rev-vdW-DF2//r²SCAN+rVV10 predicts that the reaction O-H* + HfCl4 → O-HfCl3* + HCl at a full inhibitor layer of isopropanol (bound by iPrOH + OH* → C3H7O* + H2O; 5.0 per nm²) on a-HfO2 slab with 6.7 surface OH per nm² (1.19 nm² cell) (remark: not checked against measurements; includes a rearrangement of the surface; one patch of a glass that a learned potential made; other bonds change too) has an adsorbed-product state energy with respect to the isolated reactants of -0.68 eV and an overall reaction energy, separated reactants to separated products of -0.36 eV.
transition-state theory on optB88-vdW//r²SCAN+rVV10 gives the reaction MoO2Cl2 → MoO2Cl* + Cl* at a full inhibitor layer of pyridine (bound by pyridine → C5H4N* + ½ H2; 4.6 per nm²) on Mo (110), bare (1.54 nm² cell, gas at 10 Pa) (remark: not checked against measurements; the adsorbed precursor is ionized, so this holds only at about one per cell; with estimated vibrations) a lg(k/s⁻¹) for the reaction starting from the adsorbed state, 400 °C of 4.1.
transition-state theory on optB88-vdW//r²SCAN+rVV10 predicts that tetrakis(dimethylamido)hafnium adsorbed on a full inhibitor layer of aniline (bound by aniline → C6H6N* + ½ H2; 3.7 per nm²), less one molecule per cell, on Cu (110), bare (1.08 nm² cell) (remark: not checked against measurements; with estimated vibrations) has an Arrhenius E_a for molecular desorption at 250 °C of 1.46 eV, a log10 k_des (k_des in s⁻¹) for desorption of the intact molecule at 150 °C of 4.9, a log10 k_des (k_des in s⁻¹) for desorption of the intact molecule at 250 °C of 8.2 and a log10 k_des (k_des in s⁻¹) for desorption of the intact molecule at 350 °C of 10.5.
transition-state theory on rev-vdW-DF2//r²SCAN+rVV10 predicts that H2 adsorbed on amorphous Si3N4 with 4.3 NH2 and 4.3 NH per nm², carrying the product of N-H* + Ru(EtCp)(NC4H4) → N-Ru(EtCp)* + pyrrole (1.16 nm² cell, gas at 10 Pa) (remark: not checked against measurements; one patch of a glass that a learned potential made; the precursor's own reaction is doubtful; the slab has a lower form) has a log10 of the fractional coverage of physisorbed or chemisorbed intact molecules in equilibrium with the gas at 250 °C, not counting reactions of -7.6.